{"compound": "a single Ru adatom on one layer of pseudomorphic Pd on Ru(0001)", "method": "DFT-PBEsol", "remark": "the same calculation in r2SCAN+rVV10 missed its lab check on metal adatoms; the added element's arrangement is assumed", "adsorption energy from the free atom (negative if bound) [eV]": -4.097}
{"compound": "one adsorbed Nb atom on an Co(0001) substrate", "method": "r2SCAN+rVV10", "remark": "this method missed its lab check on metal adatoms", "adsorption energy from the free atom (negative if bound) [eV]": -5.508}
{"compound": "a single Co adatom on Mo(110) with In in a quarter of its top layer", "method": "RPBE", "remark": "the same calculation in r2SCAN+rVV10 missed its lab check on metal adatoms; the added element's arrangement is assumed", "adsorption energy from the free atom (negative if bound) [eV]": -3.704}
{"compound": "a single Mo adatom on Cu(100) with Si in a quarter of its top layer", "method": "RPBE", "remark": "the same calculation in r2SCAN+rVV10 missed its lab check on metal adatoms; the adatom is metastable, as it's lower once it enters or rearranges the surface; functionals disagree on its spin; the added element's arrangement is assumed", "adsorption energy from the free atom (negative if bound) [eV]": -2.503}
{"compound": "a single Rh adatom on Rh(111) with Sn in a quarter of its top layer", "method": "r2SCAN+rVV10", "remark": "this method missed its lab check on metal adatoms; the slab's magnetism may be an artefact; the added element's arrangement is assumed", "adsorption energy from the free atom (negative if bound) [eV]": -3.942}
{"compound": "one Mo atom adsorbed on the W(110) slab with an applied equibiaxial tensile strain of 1.5%", "method": "RPBE", "remark": "the same calculation in r2SCAN+rVV10 missed its lab check on metal adatoms", "adsorption energy from the free atom (negative if bound) [eV]": -5.214}
{"compound": "one adsorbed N atom on an Ir(111) substrate", "method": "DFT-PBEsol", "remark": "not checked against measurements", "adsorption energy from the free atom (negative if bound) [eV]": -5.782}
{"compound": "a single Ru adatom on monolayer MoS2 under 3% of biaxial tension", "method": "r2SCAN+rVV10", "remark": "this method missed its lab check on metal adatoms", "adsorption energy from the free atom (negative if bound) [eV]": -3.023}
{"compound": "Al/NiAl(110) (single adatom, bare surface)", "method": "RPBE", "remark": "the same calculation in r2SCAN+rVV10 missed its lab check on metal adatoms", "adsorption energy from the free atom (negative if bound) [eV]": -2.785}
{"compound": "isolated Ti adatom on one pseudomorphic Ti layer grown on Ta(110)", "method": "RPBE", "remark": "the same calculation in r2SCAN+rVV10 missed its lab check on metal adatoms; functionals disagree on its spin; the added element's arrangement is assumed", "adsorption energy from the free atom (negative if bound) [eV]": -3.624}